First-principles data

Calculations on SnCdPtCa (space group Amm2) (-1.5% biaxial strain in the (010) plane) with DFT-PBEsol yield an energy difference ΔE with respect to the unstrained lattice of 4.137 meV per atom and an average in-plane stress (σxx + σyy)/2 (tensile > 0) of -1.944 GPa.
With DFT-r2SCAN, we obtain for arsenopyrite FeAsS (-2.25% biaxial strain in the (001) plane, other dimensions held) an energy difference ΔE with respect to the unstrained lattice of 20.02 meV per atom and an average in-plane stress (σxx + σyy)/2 (tensile > 0) of -10.57 GPa.
Calculations on ordered In0.75Ga0.25Te (space group P3m1) (-1% biaxial strain in the (0001) plane) with PBE+D3 yield an energy difference ΔE with respect to the unstrained lattice of 1.256 meV per atom and an average in-plane stress (σxx + σyy)/2 (tensile > 0) of -0.584 GPa.
With Stillinger-Weber (force field), we obtain for HgCd5S3Te3 (space group P3m1) (-1% biaxial strain in the (11-20) plane) an energy difference ΔE with respect to the unstrained lattice of 1.721 meV per atom and an average in-plane stress (σxx + σyy)/2 (tensile > 0) of -0.939 GPa.
With DFT-r2SCAN, we obtain for Y4AsO4Cl (space group P2/m) (+1% uniaxial strain along [010], other dimensions held) an energy difference ΔE with respect to the unstrained lattice of 0.854 meV per atom and a σ (uniaxial, tension positive) of 1.821 GPa.
Calculations on ZrCo2Si2 (space group I4/mmm) (-1% biaxial strain in the (110) plane) with SevenNet-l3i5 (machine-learned potential) yield an energy difference ΔE with respect to the unstrained lattice of 2.695 meV per atom and an average in-plane stress (σxx + σyy)/2 (tensile > 0) of -3.213 GPa.
With DFT-PBE, we obtain for a two-dimensional (2D) nanosheet of Sb2Se2Te (+1.5% biaxial strain in its plane) an energy difference ΔE with respect to the unstrained lattice of 3.363 meV per atom and a mean in-plane 2D stress (positive = tensile) of 1.162 N/m.
With GFN1-xTB (tight binding), we obtain for TiO2 (space group P3221) (+0.8% biaxial strain in the (0001) plane) an energy difference ΔE with respect to the unstrained lattice of 0.401 meV per atom and an average in-plane stress (σxx + σyy)/2 (tensile > 0) of 0.472 GPa.
Calculations on ordered Sc0.75Al0.25N (space group R-3m) (+1% uniaxial strain along [11-20]) with DFT-PBEsol yield an energy difference ΔE with respect to the unstrained lattice of 1.167 meV per atom and a σ (uniaxial, tension positive) of 3.739 GPa.
With Stillinger-Weber (force field), we obtain for ordered Cd0.5Hg0.5Se0.5Te0.5 (space group P3m1) (-0.5% uniaxial strain along [0001]) an energy difference ΔE with respect to the unstrained lattice of 0.149 meV per atom and a σ (uniaxial, tension positive) of -0.314 GPa.
With PET-OMat-S (machine-learned potential), we obtain for TiSnBa2O6 (space group Amm2) (-1.5% uniaxial strain along [010]) an energy difference ΔE with respect to the unstrained lattice of 2.010 meV per atom and a σ (uniaxial, tension positive) of -3.048 GPa.
With PBE+D3(BJ), we obtain for rock-salt BaTe (-4.5% uniaxial strain along [111]) an energy difference ΔE with respect to the unstrained lattice of 7.319 meV per atom and a σ (uniaxial, tension positive) of -1.129 GPa.
Calculations on hexagonal Gd2O3 (-1.5% uniaxial strain along [1-100]) with SevenNet-0 (machine-learned potential) yield an energy difference ΔE with respect to the unstrained lattice of 0.915 meV per atom and a σ (uniaxial, tension positive) of -1.382 GPa.
Calculations on Ti3Hf4N7 (space group C2/m) (-1% uniaxial strain along [010]) with PET-OMAD-S (machine-learned potential) yield an energy difference ΔE with respect to the unstrained lattice of 1.196 meV per atom and a σ (uniaxial, tension positive) of -3.637 GPa.
With DFT-PBE, we obtain for enargite (Cu3AsS4) (-0.5% biaxial strain in the (001) plane) an energy difference ΔE with respect to the unstrained lattice of 0.510 meV per atom and an average in-plane stress (σxx + σyy)/2 (tensile > 0) of -0.748 GPa.
Calculations on TiGeSi (space group F222) (+1% biaxial strain in the (001) plane, other dimensions held) with MACE-MPA-0 (machine-learned potential) yield an energy difference ΔE with respect to the unstrained lattice of 2.983 meV per atom and an average in-plane stress (σxx + σyy)/2 (tensile > 0) of 3.094 GPa.
Calculations on MnBr2 (space group C2/m) (+1.5% shear strain between [010] and [001]) with DFT-PBE (remark: doubtful: it includes the strain energy of another functional's geometry) yield an energy difference ΔE with respect to the unstrained lattice of 0.140 meV per atom.
Calculations on ordered Sn0.375Ge0.625 (space group Cm) (+6.75% shear strain between [010] and [100]) with PET-OMat-S (machine-learned potential) yield an energy difference ΔE with respect to the unstrained lattice of 9.432 meV per atom and a σ_shear of 1.578 GPa.
Calculations on W6Cr7 (space group R-3m) (-0.75% biaxial strain in the (0001) plane) with PET-OMat-S (machine-learned potential) yield an energy difference ΔE with respect to the unstrained lattice of 1.829 meV per atom and an average in-plane stress (σxx + σyy)/2 (tensile > 0) of -2.870 GPa.
With SevenNet-l3i5 (machine-learned potential), we obtain for Ti4CN3 (space group Cmmm) (-0.5% biaxial strain in the (100) plane) an energy difference ΔE with respect to the unstrained lattice of 0.820 meV per atom and an average in-plane stress (σxx + σyy)/2 (tensile > 0) of -2.708 GPa.
With optB88-vdW, we obtain for AlGa2PAs2 (space group I-4m2) (+3% biaxial strain in the (001) plane) an energy difference ΔE with respect to the unstrained lattice of 13.65 meV per atom and an average in-plane stress (σxx + σyy)/2 (tensile > 0) of 3.043 GPa.
Calculations on ZrI4 (space group P-43m) (+2% biaxial strain in the (001) plane) with CHGNet 0.3.0+D3(BJ) (machine-learned potential) yield an energy difference ΔE with respect to the unstrained lattice of 1.273 meV per atom and an average in-plane stress (σxx + σyy)/2 (tensile > 0) of 0.202 GPa.
With PET-OMAD-S (machine-learned potential), we obtain for Ge3Si3N8 (space group Cc) (+2.4% biaxial strain in the (001) plane, other dimensions held) an energy difference ΔE with respect to the unstrained lattice of 18.50 meV per atom and an average in-plane stress (σxx + σyy)/2 (tensile > 0) of 10.38 GPa.
With SevenNet-0+D3(BJ) (machine-learned potential), we obtain for YSi2NbO8 (space group I-4) (+1.5% biaxial strain in the (100) plane, other dimensions held) an energy difference ΔE with respect to the unstrained lattice of 5.640 meV per atom and an average in-plane stress (σxx + σyy)/2 (tensile > 0) of 5.753 GPa.
With PET-OMat-S (machine-learned potential), we obtain for NbTi2N3 (space group P-3m1) (+2.4% biaxial strain in the (0001) plane) an energy difference ΔE with respect to the unstrained lattice of 12.16 meV per atom and an average in-plane stress (σxx + σyy)/2 (tensile > 0) of 8.045 GPa.
With BLYP+D3(BJ), we obtain for zinc-blende AlP (space group F-43m) (+1.5% uniaxial strain along [001]) an energy difference ΔE with respect to the unstrained lattice of 1.293 meV per atom and a σ (uniaxial, tension positive) of 1.359 GPa.
With DFT-r2SCAN, we obtain for thortveitite-type V2Cd2O7 (-3.6% biaxial strain in the (001) plane, other dimensions held) (remark: doubtful) an energy difference ΔE with respect to the unstrained lattice of 25.69 meV per atom.
Calculations on alpha-Si3N4 (+1.5% biaxial strain in the (11-20) plane) with GFN1-xTB (tight binding) yield an energy difference ΔE with respect to the unstrained lattice of 5.570 meV per atom and an average in-plane stress (σxx + σyy)/2 (tensile > 0) of 5.124 GPa.
With PET-OMat-S (machine-learned potential), we obtain for a sheet of WSeTe (+1% biaxial strain in its plane) an energy difference ΔE with respect to the unstrained lattice of 2.614 meV per atom and a mean in-plane 2D stress (positive = tensile) of 1.200 N/m.
With PET-MAD-S 1.6 (machine-learned potential), we obtain for Al3Nb2Ti3 (space group P63/mcm) (-0.75% biaxial strain in the (10-10) plane) an energy difference ΔE with respect to the unstrained lattice of 1.401 meV per atom and an average in-plane stress (σxx + σyy)/2 (tensile > 0) of -1.661 GPa.
With PET-OMat-S (machine-learned potential), we obtain for MgCaLi4Si2 (space group R3m) (+2% biaxial strain in the (0001) plane, other dimensions held) an energy difference ΔE with respect to the unstrained lattice of 4.376 meV per atom and an average in-plane stress (σxx + σyy)/2 (tensile > 0) of 1.775 GPa.
Calculations on SnO2 (space group P63mc) (+4.5% biaxial strain in the (0001) plane, other dimensions held) with PBE+D3(BJ) yield an energy difference ΔE with respect to the unstrained lattice of 56.13 meV per atom and an average in-plane stress (σxx + σyy)/2 (tensile > 0) of 14.00 GPa.